Calculated properties

r2SCAN on r2SCAN+rVV10 geometries run on Ge-doped 2H-WSe2 (P63/mmc) with 2.08% of Se sites substituted (6.7×10²⁰ cm⁻³), bulk layered crystal, periodic array of neutral dopants, at the undoped r2SCAN+rVV10 lattice, no spin-orbit coupling (remark: not checked against measurements) finished: energy of the conduction valley at 0.25 of the way from K to H relative to the band edge (undoped host) = 0.255 eV, change on doping in the energy of the conduction valley at 0.25 of the way from K to H relative to the band edge = -0.011 eV, depth of the valence valley at K below the valence band edge (undoped host) = 0.224 eV
LAK on r2SCAN+rVV10 geometries run on 2H-phase WSe2 (P63/mmc) with 6.25% substitution of Sb for Se (dopant density 2.0×10²¹ cm⁻³), bulk layered crystal, periodic array of neutral dopants, at the undoped r2SCAN+rVV10 lattice, no spin-orbit coupling (remark: not checked against measurements) finished: energy of the conduction valley at 0.25 of the way from K to H relative to the band edge (undoped host) = 0.263 eV, change on doping in the energy of the conduction valley at 0.25 of the way from K to H relative to the band edge = 0.045 eV, depth of the valence valley at K below the valence band edge (undoped host) = 0.223 eV